| compound | space group | case | method | remark | Ta-N bond length (most elongated bond of this type) under a tensile strain of 42.5% [angstrom] | Ta-N bond length (most elongated bond of this type) under a tensile strain of 45% [angstrom] | Ta-N bond length (most elongated bond of this type) under a tensile strain of 47.5% [angstrom] | Ta-N bond length (most elongated bond of this type) under a tensile strain of 50% [angstrom] | Ta-N bond length (most elongated bond of this type) under a tensile strain of 52.5% [angstrom] | Ta-N bond length (most elongated bond of this type) under a tensile strain of 55% [angstrom] |
|---|---|---|---|---|---|---|---|---|---|---|
| TaN | Fm-3m | tensile axis ∥ [111], all other σij = 0 | DFT (r2SCAN) | in r2SCAN the structure is unstable, or nearly so, even before it's strained | 2.444 | 2.467 | 2.490 | 2.513 | 2.536 | 2.559 |